1. Li$_{3}$Nd$_{3}$W$_{2}$O$_{12}$ [#230]: r2SCAN meta-GGA vibrational Helmholtz free energy at 50 K 69 meV/atom, vibrational Helmholtz free energy at 100 K 68 meV/atom, vibrational Helmholtz free energy at 200 K 59 meV/atom, vibrational Helmholtz free energy at 298 K 44 meV/atom, vibrational Helmholtz free energy at 600 K -39 meV/atom, vibrational Helmholtz free energy at 1000 K -204 meV/atom
2. MnVF$_{5}$·2H$_{2}$O [#74]: r2SCAN+U square root of the a-axis mean-square displacement of O at 298 K 0.135 Å, u$_{rms}$(O) along b at 298 K 0.220 Å, u$_{rms}$ of O along c at 298 K 0.122 Å, square root of the a-axis mean-square displacement of H at 298 K 0.173 Å, u$_{rms}$(H) along b at 298 K 0.236 Å, u$_{rms}$ of H along c at 298 K 0.179 Å
3. orthorhombic vanadia [#59]: r2SCAN+rVV10 and r2SCAN frequency of the most intense IR-active phonon 499 cm⁻¹, intensity of the strongest IR band 4129 km/mol, total IR intensity 12109 km/mol, highest polar longitudinal optical phonon frequency 1104 cm⁻¹
4. FeGaRuO$_{6}$ [#163], at 300 K: r2SCAN+U (remark: metallic, and in good metals electrons carry most of the heat; the lattice part leaves out scattering by electrons, so may be too high) phonon thermal conductivity (κ$_{ph}$) 5.2 W/(m·K), lattice thermal conductivity without isotope scattering 5.2 W/(m·K), κ$_{lat}$ (grain size 100 nm) 3.7 W/(m·K), phonon thermal diffusivity D$_{ph}$ 1.7 mm²/s, volumetric specific heat at constant volume 3.07 MJ/(m³ K), heat-capacity-weighted anharmonic linewidth-to-frequency ratio in percent 2.4
5. CaMg3(CO3)4 [R32], electrons: HSE06 + SOC thermopower S with 1e+18 carriers/cm³ at 900 K -751 μV K⁻¹, thermopower S with 1e+19 carriers/cm³ at 900 K -553 μV K⁻¹, thermopower S with 1e+20 carriers/cm³ at 900 K -356 μV K⁻¹, thermopower S with 1e+21 carriers/cm³ at 900 K -173 μV K⁻¹
6. magnesium boronitride [#176], at 600 K: r2SCAN meta-GGA third- to second-order force ratio F$_{3}$/F$_{2}$ in percent at classical thermal displacements 18, % of heat-carrying phonon scattering from 4ph processes 9, tunnelling contribution as a percentage of thermal conductivity 10
7. Bi2Ga2Al2O9 [Pbam]: r2SCAN meta-GGA vibrational Helmholtz free energy at 50 K 71 meV/atom, vibrational Helmholtz free energy at 100 K 70 meV/atom, vibrational Helmholtz free energy at 200 K 61 meV/atom, vibrational Helmholtz free energy at 298 K 45 meV/atom, vibrational Helmholtz free energy at 600 K -39 meV/atom, vibrational Helmholtz free energy at 1000 K -205 meV/atom
8. C$_{26}$H$_{32}$N$_{4}$O$_{8}$Zn [#2], electron transport: r2SCAN + SOC maximum power factor divided by relaxation time at 300 K 6.7 ×10¹⁰ W/(m K² s), maximum power factor divided by relaxation time at 600 K 9.0 ×10¹⁰ W/(m K² s), maximum power factor divided by relaxation time at 900 K 9.1 ×10¹⁰ W/(m K² s)
9. BaRh2B2 [I4/mmm]: r2SCAN meta-GGA S$_{11}$ + S$_{12}$ at 0 K 3.21 1/TPa, compliance coefficient S13 (0 K) -0.94 1/TPa, compliance coefficient S33 (0 K) 8.54 1/TPa
10. Zn$_{2}$TeSe [#115]: r2SCAN+rVV10 and r2SCAN (remark: signs depend on the cell's orientation) piezoelectric modulus e$_{15}$ -0.02 C/m², piezoelectric modulus e$_{31}$ -0.03 C/m²
11. V2O3(SeO4)2 [C2/c], at 600 K: r2SCAN meta-GGA upper cut-off frequency enclosing 50% of the integrated spectral thermal conductivity κ(ω) for 100 nm grains 54 cm⁻¹, upper cut-off frequency enclosing 90% of the integrated spectral thermal conductivity κ(ω) for 100 nm grains 298 cm⁻¹
12. Ba$_{2}$MoO$_{3}$F$_{4}$ [#9], electron transport: r2SCAN + SOC thermopower S with 1e+18 carriers/cm³ at 600 K -759 μV K⁻¹, thermopower S with 1e+19 carriers/cm³ at 600 K -560 μV K⁻¹, thermopower S with 1e+20 carriers/cm³ at 600 K -362 μV K⁻¹, thermopower S with 1e+21 carriers/cm³ at 600 K -165 μV K⁻¹